Calculated properties

F GB diffusion in bcc Mo (along the Σ3(112)[1-10] STGB) by r²SCAN (remark: this method missed its lab check) => solute segregation energy from the preferred site in bulk molybdenum (negative for binding) -0.98 eV
interfacial diffusion of Ta at the Mo(110)/TiN(111) coincidence interface with Ti-terminated TiN, 14:13 coincidence cell, rotation angle 0.8°, TiN strained by 0.2% and -2.7% by PBEsol (remark: the same calculation in r2SCAN missed its lab check; an idealized interface) => solute segregation energy from the preferred site in bulk molybdenum (negative for binding) 0.07 eV